Computed values

Crystal, System, Theory, Remark, Result
"HI* on CH2CHCHCH2-precovered Ru(0001), 2.0 CH2CHCHCH2 nm⁻²", lateral cell area: 1.02 nm², r²SCAN+rVV10//rev-vdW-DF2, the same calculation in rev-vdW-DF2 missed its lab check on clean surfaces, energy of adsorption (negative = exothermic) -0.81 eV
"PH3 adsorbed on GaN(0001), with three Cl for every four top Ga atoms", "coverage 0.95 per nm², intact", ωB97M-V//r²SCAN+rVV10, "not checked against measurements; the slab has an unscreened polarization field; at best metastable, as a reacted form is lower in r2SCAN+rVV10; a bond of the surface opens", "adsorption energy, defined as E(adsorbate/surface) − E(surface) − E(free adsorbate) -0.55 eV"
adsorbed CO on β-Si3N4(0001) with surface Si–H and NH densities of 6.0 and 6.0 nm⁻², "intact molecule, surface coverage 0.67 nm^-2", RPBE-D3//r²SCAN+rVV10, not checked against measurements, "adsorption energy, defined as E(adsorbate/surface) − E(surface) − E(free adsorbate) -0.17 eV"
Hacac(ads) on Ir(100), Hacac: acetylacetone (enol), r²SCAN+rVV10//rev-vdW-DF2, the same calculation in rev-vdW-DF2 missed its lab check, "energy of adsorption (negative = exothermic) -2.75 eV; reaction energy to form it from the gases CH4, H2O and H2 3.28 eV"
chd adsorbed on Mo(110) precovered with 5.3 Br per nm², "1.12 nm² cell, chd: 1,3-cyclohexadiene", r²SCAN+rVV10//rev-vdW-DF2, "the same calculation in rev-vdW-DF2 missed its lab check on clean surfaces; the layer rearranges into a higher form than its reference, and a lower one may exist", energy of adsorption (negative = exothermic) -1.67 eV; change in adsorption energy relative to the clean surface (positive = weaker binding) 1.37 eV
adsorbed Ru(CO)4 on the aluminum-terminated (100) surface of RuAl already bearing 5.6 CH3 per square nanometer, lateral cell area: 1.07 nm², RPBE//rev-vdW-DF2, "the same calculation in rev-vdW-DF2 missed its lab check on clean surfaces; the layer rearranges into a higher form than its reference, and a lower one may exist", energy of adsorption (negative = exothermic) 0.57 eV
Al(CH3)3 adsorbed on the Rh(100) surface, -, r²SCAN+rVV10//rev-vdW-DF2, the same calculation in rev-vdW-DF2 missed its lab check, "energy of adsorption (negative = exothermic) -2.85 eV; formation energy (reference species: Al(s), CH4(g), H2(g)) -0.67 eV"
"RuCp2 adsorbed on chlorinated α-Al2O3(0001), with 5.1 terminal Cl and 5.1 bridging OH per nm²", "intact molecule, surface coverage 0.73 nm^-2", HSE06-D3//r²SCAN+rVV10, not checked against measurements, "adsorption energy, defined as E(adsorbate/surface) − E(surface) − E(free adsorbate) -0.40 eV"
benzotriazole adsorbed on bare monoclinic HfO2(-111), "intact molecule, surface coverage 0.76 nm^-2", HSE06-D3//r²SCAN+rVV10, "at best metastable, as a reacted form is lower in r2SCAN+rVV10", "adsorption energy, defined as E(adsorbate/surface) − E(surface) − E(free adsorbate) -1.78 eV"
HBr on fluorinated MgO(111) with bridging F at a surface density of 13.1 nm⁻², "intact molecule, surface coverage 1.09 nm^-2", rev-vdW-DF2//r²SCAN+rVV10, not checked against measurements, "adsorption energy, defined as E(adsorbate/surface) − E(surface) − E(free adsorbate) -0.12 eV"
Al(N(CH3)2)Br2 adsorbed on the aluminum-terminated (110) face of D0₂₃-type ZrAl3, -, rev-vdW-DF2, this method missed its lab check, energy of adsorption (negative = exothermic) -2.77 eV; formation energy w.r.t. Al(s) + HBr(g) + CH4(g) + NH3(g) + H2(g) -3.29 eV
Al(EtCp) adsorbed on Al-terminated NiAl(100), -, optB88-vdW//rev-vdW-DF2, "the same calculation in rev-vdW-DF2 missed its lab check; an adsorbate's ring lies on the surface, and has nearly left its metal", "energy of adsorption (negative = exothermic) -2.69 eV; formation energy (reference species: Al(s), CH4(g), H2(g)) 5.03 eV"
SiH3(NiPr2) adsorbate on the clean (110) face of rutile-structured TiO2, "intact molecule, surface coverage 0.87 nm^-2", r²SCAN+rVV10, "not checked against measurements; depends on the slab's thickness; at best metastable, as a reacted form is lower in r2SCAN+rVV10", "adsorption energy, defined as E(adsorbate/surface) − E(surface) − E(free adsorbate) -1.02 eV"
WF6 on Si-terminated tetragonal WSi2(112) with 14.5 preadsorbed Si atoms/nm², lateral cell area: 1.24 nm², optB88-vdW//rev-vdW-DF2, the same calculation in rev-vdW-DF2 missed its lab check on clean surfaces; an adsorbed state may be short-lived; the search may have missed a lower arrangement of the layer, energy of adsorption (negative = exothermic) -0.58 eV
Mo(CO)6 + bare siloxane-terminated α-quartz SiO2(0001) system, "intact molecule, surface coverage 0.70 nm^-2", CCSD(T)-corrected RPA+rSE//r²SCAN+rVV10, not checked against measurements, "adsorption energy, defined as E(adsorbate/surface) − E(surface) − E(free adsorbate) -0.33 eV"
CoH(PF3)4 adsorbed on Si-terminated CoSi2(111) precovered with 4.7 I per nm², lateral cell area: 1.49 nm², rev-vdW-DF2, this method missed its lab check on clean surfaces, energy of adsorption (negative = exothermic) -0.48 eV; change in adsorption energy relative to the clean surface (positive = weaker binding) 0.07 eV
adsorbed Si2H6 on the silicon-terminated (111) surface of NiSi2 already bearing 7.8 CO per square nanometer, lateral cell area: 1.15 nm², RPBE//rev-vdW-DF2, the same calculation in rev-vdW-DF2 missed its lab check on clean surfaces; the surface itself rearranges; the layer rearranges into a lower form than its reference; the layer has a lower arrangement that the search missed; the layer is metastable, energy of adsorption (negative = exothermic) 0.40 eV; change in adsorption energy relative to the clean surface (positive = weaker binding) 0.20 eV
N2 adsorbate on bixbyite In2O3(111) bearing 3.4 bridging F per nm² from fluorination, "intact molecule, surface coverage 0.56 nm^-2", RPBE-D3//r²SCAN+rVV10, not checked against measurements, "adsorption energy, defined as E(adsorbate/surface) − E(surface) − E(free adsorbate) -0.15 eV"
"iPrOH adsorbed on Si(111), with one CH3 on each top Si atom", "intact molecule, surface coverage 0.87 nm^-2", HSE06-D3//r²SCAN+rVV10, not checked against measurements, "adsorption energy, defined as E(adsorbate/surface) − E(surface) − E(free adsorbate) -0.26 eV"